Computed values

Q: What does DFT-PBEsol give for In4Pd3 (space group R-3m, No. 166)?
A: The energy of formation is -0.4 eV/atom.

Q: What does SCAN give for V6TeSe (space group P3, No. 143)?
A: The density of states within about 0.4 eV of the Fermi level is 0.600 states/eV per atom.

Q: What does MACE-MPA-0 (machine-learned potential) give for PtNi5Si3 (space group Amm2, No. 38)?
A: The energy of formation is -0.5 eV/atom.

Q: What does optB88-vdW give for V10SrO15 (space group Cmce, No. 64)?
A: The largest spin moment on one atom is 1.538 μB.